{"formula": "antipolar orthorhombic (Pbca) Hf0.5Zr0.5O2 with Ce on 6.25% of the cation sites", "case": "clamped to the polar phase's (111) plane at -3% biaxial strain, in its own lowest orientation, one quasi-random Hf15Zr15Ce2O64 cell", "xc": "r²SCAN+rVV10", "cell volume per cation [Å³]": 32.64, "(σ_xx + σ_yy)/2 with z along the plane normal, tensile positive [GPa]": -12.9}
{"formula": "Pca2₁ ZrO2 with 6.25% Ce on the cation sites", "case": "film orientation (111), biaxial strain -3%, one Zr30Ce2O64 SQS, switching path: uniform, polar ↔ spacer layer swap", "xc": "r²SCAN+rVV10", "transition-state volume per cation [Å³]": 33.73, "calculated band gap (at the transition state) [eV]": 2.6}
{"formula": "charge-compensated V-doped polar orthorhombic ZrO2 (Pca2_1) with V on 12.5% and vacancies on 3.12% of the cation sites", "case": "unstressed, one Zr27V4O64 SQS, uniform polarization inversion, polar → tetragonal → reversed polar", "xc": "r²SCAN+rVV10", "remark": "the tetragonal structure is distorted", "transition-state volume per cation [Å³]": 33.69, "calculated band gap (at the transition state) [eV]": 2.0}
{"formula": "monoclinic (P21/c) ZrO2 with Al on 6.25% of the cation sites and Ta on 6.25% of the cation sites", "case": "clamped to the polar phase's (001) plane at 0% biaxial strain, in its own lowest orientation, one quasi-random Zr28Al2Ta2O64 cell", "xc": "r²SCAN+rVV10", "cell volume per cation [Å³]": 34.37, "(σ_xx + σ_yy)/2 with z along the plane normal, tensile positive [GPa]": 1.2}
{"formula": "lutetium-doped ZrO2 in the polar Pca2_1 phase, Lu on 6.25% of cation sites with compensating V_O on 1.56% of O sites", "case": "σ = 0, one Zr30Lu2O63 SQS supercell, coherent polarization reversal with polar/spacer layer exchange", "xc": "r²SCAN+rVV10", "transition-state volume per cation [Å³]": 34.15, "calculated band gap (at the transition state) [eV]": 4.1}
{"formula": "w-AlN:Lu with Lu at 16.7% of cation sites", "case": "σ = 0, single SQS configuration, Al40Lu8N48", "xc": "r²SCAN+rVV10", "cell volume per cation [Å³]": 22.48, "axial ratio c/a": 1.574, "mean dimensionless internal parameter, u": 0.3865}
{"formula": "aluminum-doped Hf0.5Zr0.5O2 in the polar Pca2_1 phase, Al on 6.25% of cation sites with compensating V_O on 1.56% of O sites", "case": "(001)-oriented film at +2% biaxial strain, single Hf15Zr15Al2O63 special quasirandom structure, lowest unconstrained polarization-switching path found for 32 formula units", "xc": "r²SCAN+rVV10", "transition-state volume per cation [Å³]": 34.33, "calculated band gap (at the transition state) [eV]": 3.9}
{"formula": "w-AlN:Y with Y at 25% of cation sites", "case": "fully relaxed, one Al36Y12N48 SQS, uniform switching through the layered hexagonal (P6_3/mmc) structure", "xc": "r²SCAN+rVV10", "transition-state volume per cation [Å³]": 23.09, "c/a ratio in the transition-state geometry": 1.294, "calculated band gap (at the transition state) [eV]": 2.1}
{"formula": "Pca2₁ Hf0.25Zr0.75O2 with 3.12% Ce on the cation sites", "case": "unstressed, one Zr24Hf7CeO64 SQS, uniform polarization inversion, polar → tetragonal → reversed polar", "xc": "r²SCAN+rVV10", "transition-state volume per cation [Å³]": 34.00, "calculated band gap (at the transition state) [eV]": 2.6}
{"formula": "polar orthorhombic (Pca21) ZrO2 with Gd on 12.5% of the cation sites, Ge on 6.25% of the cation sites and compensating vacancies on 3.12% of the O sites", "case": "stress-free, one quasi-random Zr26Gd4Ge2O62 cell", "xc": "r²SCAN+rVV10", "remark": "the polar phase is strongly distorted", "cell volume per cation [Å³]": 34.58, "mean polar shift of the anions from ideal fluorite positions [angstrom]": 0.218}
{"formula": "t-phase HfO2 (P42/nmc) with 18.8% Lu (cation-site basis) and 4.69% compensating O vacancies (O-site basis)", "case": "σ = 0, single SQS configuration, Hf26Lu6O61", "xc": "r²SCAN+rVV10", "remark": "the tetragonal cell is distorted, and is tetragonal only on average; nearer to cubic than to tetragonal", "cell volume per cation [Å³]": 33.13}
{"formula": "vacancy-compensated Lu-doped ZrO2 in the antipolar Pbca structure, 12.5% Lu on cation sites, 3.12% V_O on O sites", "case": "σ = 0, single SQS configuration, Zr28Lu4O62", "xc": "r²SCAN+rVV10", "cell volume per cation [Å³]": 34.15}